DFT (r2SCAN) run on ZnAl₃TiN₅ (P6₃mc) finished: average volume per atom = 10.5 A^3/atom